Simulation summary

Task: estimate the DFT-r2SCAN result for a freestanding 2.29-nm-thick (110)-oriented thin film of PtAl₂ in Fm3̄m (11-layer slab at 300 K, current in the [11̄0] direction) (remark: not checked against measurements).
Answer: ballistic conductance per width 20.8 G₀/nm, ballistic conductance per cross-sectional area 0.701 ×10¹⁵ S/m², ratio to the bulk's ballistic conductance per area 0.787 and ratio to the bulk's conductivity (at the same constant relaxation time) 0.611

Task: estimate the TASK on r²SCAN geometries result for 4H-SiC (P63mc) doped with 3.8×10²⁰ cm⁻³ In (0.781% of the C sublattice) (neutral impurity under periodic boundary conditions, hexagonal-layer site surrounded by 4 Si, site-symmetry group 3m, cell held at the undoped r2SCAN lattice, without spin-orbit coupling) (remark: not checked against measurements; another form is close in energy, and other methods may prefer it).
Answer: calculated mean energy of the lowest minority-spin In p level in the gap (above the valence band edge) 1.24 eV, calculated bottom of the lowest minority-spin In p level in the gap (above the valence band edge) 1.21 eV, calculated top of the lowest minority-spin In p level in the gap (above the valence band edge) 1.26 eV, filling of the lowest minority-spin In p level in the gap 100 % and share on In of the lowest minority-spin In p level in the gap 31 %

Task: estimate the RPBE//rev-vdW-DF2 result for (CH₃)₂NNH₂(ads) → CH₃N(CH₂)NH₂(ads) + H(ads) on Ru(0001) with 1.3 nm⁻² of preadsorbed 2,4-dimethylpentadienyl (1.59 nm² cell, dmpd: 2,4-dimethylpentadienyl) (remark: the clean surface's cell may differ in width).
Answer: energy of the transition state less that on the clean surface, both relative to the gas 0.48 eV

Q: What does r²SCAN+rVV10 on rev-vdW-DF2 geometries give for an ordered monolayer of the phosphonic acid C4H11O3P (R-PO(OH)2 → RPO3H* + H*, R = butyl, H* on a surface anion) on adsorbate-free MgO(100) (grafting density 4.55 molecules/nm², 2 per simulation cell) (remark: not checked against measurements; protons moved, so the layer isn't quite the equation's product; the molecules pull a cation off the surface, and may etch it)?
A: The reaction energy per molecule (from the uncoated surface and the gas, negative if favourable) is -3.10 eV.

Task: estimate the r²SCAN on HSE06 geometries result for a defect pair of a substitutional F impurity at the O site and a substitutional Cl impurity at the O site in alpha-Al₂O₃ in R3̄c (charge +1, spin 1/2, about C1 symmetry, nucleus: O with 4 Al at 1.77 to 2.20 Å, 2.2 Å from the atom with the most spin) (remark: this charge is never the stable one).
Answer: quadrupole coupling eQVzz/h of ¹⁷O -2.32 MHz and net spin on the atom (in its Voronoi cell) 0.102 electrons

Task: estimate the DFT-HSE06 result for a defect pair of a substitutional Hf impurity at the La site and a substitutional Hf impurity at the La site in hexagonal La₂O₃ in P3̄m1 (charge -1, spin 1/2, about C1 symmetry, nucleus: La with 7 O at 2.31 to 2.79 Å, 3.84 Å from the atom with the most spin) (remark: this charge is never the stable one; the cell is far too small for this state; the isotropic part lacks core polarization).
Answer: isotropic ¹³⁹La hyperfine coupling a 20.6 MHz and axial ¹³⁹La hyperfine coupling b (A∥ = a + 2b) -0.41 MHz

Q: What does DFT-r2SCAN give for H diffusion along the coincidence interface of Ru(0001) with TiN(001) (matched at 16:11 surface cells, rotated by 4.3°, TiN strained by 3.1% and -0.2%) (remark: this method missed its lab check; an idealized interface)?
A: The activation energy including any defect formation (along [2-1-10]) is 0.45 eV, the activation energy including any defect formation (along [01-10]) is 0.45 eV, the activation energy in the easiest direction minus the bulk's is -0.07 eV and the activation energy in the easiest direction minus the bulk's, plus the segregation energy is -0.21 eV.

Q: What does transition-state theory on RPBE with PBEsol's prefactor give for a single Au adatom on Ti(0001) with both in-plane lattice constants reduced by 3% (remark: not checked against measurements; the program warned about an electronic state; the clean slab's structure differs between functionals; only a scale, as the barrier is under 3 kT)?
A: The rate per path of hopping in the easiest direction (25 °C) is 1e+11 s⁻¹, the rate per path of hopping in the easiest direction (100 °C) is 1.8e+11 s⁻¹, the rate per path of hopping in the easiest direction (250 °C) is 3.2e+11 s⁻¹ and the rate per path of hopping in the easiest direction (400 °C) is 4.5e+11 s⁻¹.

Task: estimate the ωB97M-V/SMD//B3LYP-D4 result for the aqueous cleavage of the Si-C bond of Si(CH3)(OH)2-CH3 (a cluster model of a low-k organosilicate) by F⁻ (3 further explicit waters, etchant at 1 mol/L, associative path) (remark: this method missed its lab check).
Answer: Gibbs energy of the reactant complex relative to the separated reactants (25 °C) 23.4 kJ/mol, Gibbs energy of the first transition state relative to the separated reactants (Si-F forms, 25 °C) 77.1 kJ/mol, Gibbs energy of the intermediate relative to the separated reactants (adduct, 25 °C) 62.0 kJ/mol, Gibbs energy of the second transition state relative to the separated reactants (Si-C breaks and H transfer, 25 °C) 166.8 kJ/mol and Gibbs energy of the product complex relative to the separated reactants (25 °C) -60.7 kJ/mol

Task: estimate the PBE0-D3(BJ) on r²SCAN+rVV10 geometries result for the reaction Si-O + HCl → Si-Cl + H-O of one molecule with one Si-O bond in amorphous SiOCN with 11% H (modelled as Si40O40N18C10H14) (at one 1.66 Å bond picked as typical, with the attacked Si bonded to 2 O, 1 N and 1 C, and the leaving O to 2 Si at an angle of 120° to the bond) (remark: the glass is a bond-switching model; the highest of 2 saddles).
Answer: calculated gap of the cell at Γ (at the transition state) 6.21 eV

Q: What does DFT-r2SCAN give for NiAl3 in Pnma (cementite-type structure, axes c < a < b, in shear on (010) along [100], other stresses relaxed)?
A: The distance between the Ni-Al neighbours that the load stretches most (at 0% shear strain) is 2.457 Å, the distance between the Ni-Al neighbours that the load stretches most (at 1.4% shear strain) is 2.468 Å, the distance between the Ni-Al neighbours that the load stretches most (at 3.5% shear strain) is 2.487 Å, the distance between the Ni-Al neighbours that the load stretches most (at 7% shear strain) is 2.524 Å, the distance between the Ni-Al neighbours that the load stretches most (at 10.5% shear strain) is 2.568 Å and the distance between the Ni-Al neighbours that the load stretches most (at 14% shear strain) is 2.621 Å.

Q: What does harmonic transition-state theory on RPBE//rev-vdW-DF2 give for Cl transfer to the surface (Al(CH₃)₂Cl* → Al(CH₃)₂* + Cl*) on the Al-terminated Al₃Ta(110) slab with a preadsorbed Ta layer of 17.9 atoms nm⁻² (surface cell area 1.4 nm²) (remark: no saddle was found on the path; may be too fast, as any rise to the separated fragments isn't counted)?
A: The log10 of the reaction probability per collision from the gas (300 °C) is 0.0.